Calculated properties

Formula & Space group & System & Theory & Result \\
\hline
1T-ZrSe$_2$ & - & Sc substituting for Zr (Sc$_{\mathrm{Zr}}$) & r2SCAN+rVV10 with HSE06 band edges & transition level above valence band (0/-1) 0.01 eV; transition level below conduction band (0/-1) 0.96 eV \\
Tl$_2$Te$_3$ & C2/c, No. 15 & (001) face, top layer Te, then Tl, from the bulk band edges & r2SCAN+rVV10 & electron affinity 3.83 eV \\
CaMgB$_{14}$ & Imma, No. 74 & B vacancy (V$_{\mathrm{B}}$), 8h position, fractional coordinates 0, 0.14, 0.38 & DD-RSH-CAM & transition level above valence band (+3/+2) 0.37 eV; transition level below conduction band (+3/+2) 1.45 eV; transition level above valence band (+2/+1) 0.66 eV; transition level below conduction band (+2/+1) 1.15 eV; transition level above valence band (+1/0) 1.01 eV; transition level below conduction band (+1/0) 0.80 eV \\
α-quartz SiO2 & P3221 & As on Si's site next to a vacancy of O & PBE0 & transition level above valence band (0/-1) 5.78 eV \\
MoAl$_5$ & P321, No. 150 & (10$\bar{1}$1) face, top layer 4 Al (out of 7 Al), then 2 Al & r²SCAN & work function 4.09 eV \\
CsSeCN & Pnma, No. 62 & (100) face, top layer Se, then C (out of CsC), N, Cs (out of CsC) and Se & r2SCAN+rVV10 & surface energy 0.35 J/m2 \\
KNb$_3$O$_8$ & Cmcm, No. 63 & (010) face, top layer K, then 2 O & r²SCAN & tensile surface stress averaged over directions -0.7 N/m \\
SmCu2Sn2 & P4/nmm & (100) surface, outermost layer SmCu2Sn2, subsurface SmCu2Sn2 & r²SCAN & tensile surface stress averaged over directions 2.1 N/m \\